First-principles data

* CuTaO3 in C2/m, temperature: 300: r²SCAN+U κ_ph ∥ c (300 K, BTE, r2SCAN with Hubbard U) 3.35 W/(m K)
* lanthanum vanadate in P21/c, temperature: 300: r²SCAN+U κ_ph ∥ c (300 K, BTE, r2SCAN with Hubbard U) 2.53 W/(m K)
* delafossite AgCoO2 in R-3m, temperature: 300: r²SCAN+U κ_ph ∥ c (300 K, BTE, r2SCAN with Hubbard U) 41.99 W/(m K)
* YNi2InO7 in Imma, temperature: 300: r²SCAN+U κ_ph ∥ c (300 K, BTE, r2SCAN with Hubbard U) 4.23 W/(m K)
* TlYNi2O7 in Imma, temperature: 300: r²SCAN+U κ_ph ∥ c (300 K, BTE, r2SCAN with Hubbard U) 3.78 W/(m K)
* TaV2O6(PO4) in P4/n, temperature: 300: r²SCAN+U κ_ph ∥ c (300 K, BTE, r2SCAN with Hubbard U) 1.71 W/(m K)
* Bi2NiO4 in P4/ncc, temperature: 300: r²SCAN+U κ_ph ∥ c (300 K, BTE, r2SCAN with Hubbard U) 6.43 W/(m K)
* magnesium dimolybdate in P21/c, temperature: 300: r²SCAN+U κ_ph ∥ c (300 K, BTE, r2SCAN with Hubbard U) 0.81 W/(m K)